Simulation summary

Crystal; Space group; System; Method; Remark; Result
ordered CuIn0.5Ga0.5TeSe; P1, No. 1; -; r2SCAN; -; hole effective mass mh* harmonically averaged over directions 0.179 m₀
Al7PSb6; I-4m2, No. 119; -; PBEsol; -; "S-wave velocity of the polycrystalline material 2.737 km/s; Debye temperature from elastic constants 299.6 K"
C15 NbCo2; Fd-3m; +3% biaxial strain in the (001) plane; MACE-MPA-0 (machine-learned potential); without LO-TO splitting; ω_max(Γ) 294 cm^-1
SnMgPb2Te4; P4mm, No. 99; -; HSE06; -; formation energy per atom -0.52 eV atom⁻¹
YNa2SbTe4; P2/m, No. 10; on the lattice of Na2LaSbTe4; HSE06; -; theoretical lowest direct band-gap energy E_dir 1.579 eV
InZr5; Cmmm, No. 65; -; PET-OMat-S (machine-learned potential); without LO-TO splitting; ω_max(Γ) 178 cm^-1
Bi2ZnF8; C2/m, No. 12; -; HSE06; -; formation energy per atom -2.45 eV atom⁻¹
ordered Ga0.25Al0.75Sb0.75As0.25; Pmm2, No. 25; -; optB88-vdW; without LO-TO splitting; ω_max(Γ) 335 cm^-1
Ga2RaBr6; R3, No. 146; -; r2SCAN+D3(BJ); -; theoretical lowest direct band-gap energy E_dir 3.631 eV
Sr3BaS4; Pm-3m; -; r2SCAN+D4+SOC; -; formation energy per atom -2.49 eV atom⁻¹
Sn2Ir2Ba; I4/mmm, No. 139; -; PBEsol; without LO-TO splitting; ω_max(Γ) 207 cm^-1
hexagonal close-packed ruthenium metal; -; +1.5% uniaxial strain along [0001]; LDA; -; "density of electronic states g(E) within roughly 0.2 eV on either side of the Fermi level 0.781 states/eV per atom; mean Fermi velocity ⟨vF⟩ 6.715 10⁵ m/s; stress along the uniaxial loading direction (positive for tension) 9.473 GPa"